DFT results

Sr2Ca2BiSbO in I4mm, holes / r2SCAN+SOC (remark: The undoped crystal's own electrons and holes change the coefficient by 10 μV/K or more up to 10¹⁸ per cm³ at 900 K, and the second set's often at heavier doping and lower temperature too. Those values hang on the gap, and on giving electrons and holes the same relaxation time. r2SCAN usually makes a gap too narrow. HSE06 gives these bands a gap of 0.90 eV) / Seebeck coefficient at 900 K (doping 1e+18 per cm³) 396 μV/K / Seebeck coefficient at 900 K (doping 1e+19 per cm³) 356 μV/K / Seebeck coefficient at 900 K (doping 1e+20 per cm³) 176 μV/K / Seebeck coefficient at 900 K (doping 1e+21 per cm³) 52 μV/K